Simulation summary

At the RPBE level, Re_3/c-TaN(100) (clean surface, distorted cubic substrate) (lowest form found, unreacted with the surface) (remark: the same calculation in r2SCAN+rVV10 missed its lab check; rests on an intact structure that is metastable against reacting with the surface; a soft, vacancy-free slab, unlike the real crystal) shows a binding energy per atom against isolated adatoms (positive if bound) of 1.01 eV, an energy to detach one atom as an isolated adatom of 1.66 eV, an energy per atom relative to the bulk metal of 2.52 eV and a binding energy per atom against free atoms (positive if bound) of 4.52 eV.

According to B2GP-PLYP-D3(BJ)//ωB97X-D3(BJ), the gas-phase dissociative electron attachment e⁻ + V(O)Et3 → VEt3 + O⁻ (remark: not checked against measurements) has a thermochemical threshold energy at 0 K of 5.92 eV.

At the LAK on r²SCAN geometries level, an O atom (bonded to 4 Ga at 1.92 to 2.10 Å) in amorphous In-Ga oxide (In:Ga = 1:5) (defect-free, quenched sample 7) (remark: such values missed their lab check; a learned potential made the glass) shows a quadrupole coupling C_Q of ¹⁷O of -2.75 MHz.

At the rev-vdW-DF2//r²SCAN+rVV10 level, the reaction O-Ni(dmamp)* + H2O → O-Ni(OH)* + Hdmamp (co-reactant's ligand exchange; following O-H* + Ni(dmamp)2 → O-Ni(dmamp)* + Hdmamp; the grafted Ni is bonded to one O and one OH of the surface; dmamp = 1-dimethylamino-2-methyl-2-propoxo) on alpha-cristobalite SiO2 (101) surface, single silanol coverage 4.9 /nm² (1.63 nm² cell) (remark: not checked against measurements; the reference surface isn't in its lowest form; the reference surface relaxed to a lower form) shows a desorption energy of the gaseous product of 1.88 eV.